DFT results

## trigonal Cu2ZrP2 (P-3m1)
r²SCAN results
majority-minus-minority spin polarisation of the current: 0.0 %

## hexagonal IrLu2SiTe (P63/mmc)
r²SCAN results
majority-minus-minority spin polarisation of the current: 0.0 %
lowest Drude plasma frequency in any crystal direction: 1.03 eV
maximum plasma frequency over all directions: 4.03 eV
ρ_0λ: 20.6 10⁻¹⁶ Ω m²
minimum ρλ over the transport axes: 14.2 10⁻¹⁶ Ω m²
highest ρλ among the transport axes: 181.5 10⁻¹⁶ Ω m²

## hexagonal GaCu4Ca (P-6m2)
r²SCAN results
majority-minus-minority spin polarisation of the current: 0.0 %
lowest Drude plasma frequency in any crystal direction: 5.53 eV
maximum plasma frequency over all directions: 7.92 eV
ρ_0λ: 10.6 10⁻¹⁶ Ω m²
minimum ρλ over the transport axes: 7.5 10⁻¹⁶ Ω m²
highest ρλ among the transport axes: 13.3 10⁻¹⁶ Ω m²

## rhombohedral PaBaP2 (R-3m)
r²SCAN results
majority-minus-minority spin polarisation of the current: 0.0 %
lowest Drude plasma frequency in any crystal direction: 1.58 eV
maximum plasma frequency over all directions: 1.74 eV
ρ_0λ: 41.0 10⁻¹⁶ Ω m²
minimum ρλ over the transport axes: 37.5 10⁻¹⁶ Ω m²
highest ρλ among the transport axes: 50.5 10⁻¹⁶ Ω m²

## hexagonal Os4RuFe (P-6m2)
r²SCAN results
majority-minus-minority spin polarisation of the current: 0.0 %
lowest Drude plasma frequency in any crystal direction: 4.10 eV
maximum plasma frequency over all directions: 5.87 eV
ρ_0λ: 9.4 10⁻¹⁶ Ω m²
minimum ρλ over the transport axes: 7.9 10⁻¹⁶ Ω m²
highest ρλ among the transport axes: 15.0 10⁻¹⁶ Ω m²

## orthorhombic CoBaP2 (Cmcm)
r²SCAN results
majority-minus-minority spin polarisation of the current: 0.0 %
lowest Drude plasma frequency in any crystal direction: 0.40 eV
maximum plasma frequency over all directions: 0.81 eV
ρ_0λ: 345.6 10⁻¹⁶ Ω m²
minimum ρλ over the transport axes: 208.7 10⁻¹⁶ Ω m²
highest ρλ among the transport axes: 680.8 10⁻¹⁶ Ω m²

## CaCu5-type Cu5La (P6/mmm)
r2SCAN+rVV10 results
majority-minus-minority spin polarisation of the current: 0.0 %
square root of the Fermi-surface average of v_F²: 5.01 10⁵ m/s
lowest Drude plasma frequency in any crystal direction: 4.10 eV
ρ_0λ: 10.4 10⁻¹⁶ Ω m²
minimum ρλ over the transport axes: 6.7 10⁻¹⁶ Ω m²
highest ρλ among the transport axes: 14.4 10⁻¹⁶ Ω m²

## Th6Pd5Au3 (R3)
r²SCAN results
majority-minus-minority spin polarisation of the current: 0.0 %
lowest Drude plasma frequency in any crystal direction: 1.79 eV
maximum plasma frequency over all directions: 2.19 eV
ρ_0λ: 30.0 10⁻¹⁶ Ω m²
minimum ρλ over the transport axes: 24.4 10⁻¹⁶ Ω m²
highest ρλ among the transport axes: 33.8 10⁻¹⁶ Ω m²

## tetragonal IrZr3 (I-42m)
r2SCAN+rVV10 results
majority-minus-minority spin polarisation of the current: -4 %
square root of the Fermi-surface average of v_F²: 1.84 10⁵ m/s
lowest Drude plasma frequency in any crystal direction: 1.92 eV
ρ_0λ: 23.3 10⁻¹⁶ Ω m²
minimum ρλ over the transport axes: 18.8 10⁻¹⁶ Ω m²
highest ρλ among the transport axes: 26.6 10⁻¹⁶ Ω m²

## hexagonal Ti4InN3 (P-6m2)
r²SCAN results
majority-minus-minority spin polarisation of the current: 0.0 %
lowest Drude plasma frequency in any crystal direction: 1.50 eV
maximum plasma frequency over all directions: 1.72 eV
ρ_0λ: 53.6 10⁻¹⁶ Ω m²
minimum ρλ over the transport axes: 45.3 10⁻¹⁶ Ω m²
highest ρλ among the transport axes: 58.9 10⁻¹⁶ Ω m²

## tetragonal Ir5Fe2Sc (I4/mmm)
r²SCAN results
majority-minus-minority spin polarisation of the current: 0.0 %
lowest Drude plasma frequency in any crystal direction: 2.05 eV
maximum plasma frequency over all directions: 3.00 eV
ρ_0λ: 18.2 10⁻¹⁶ Ω m²
minimum ρλ over the transport axes: 15.3 10⁻¹⁶ Ω m²
highest ρλ among the transport axes: 29.3 10⁻¹⁶ Ω m²

## trigonal PbSiP (P-3m1)
r²SCAN results
majority-minus-minority spin polarisation of the current: 0.0 %
lowest Drude plasma frequency in any crystal direction: 1.48 eV
maximum plasma frequency over all directions: 5.17 eV
ρ_0λ: 26.8 10⁻¹⁶ Ω m²
minimum ρλ over the transport axes: 19.5 10⁻¹⁶ Ω m²
highest ρλ among the transport axes: 108.0 10⁻¹⁶ Ω m²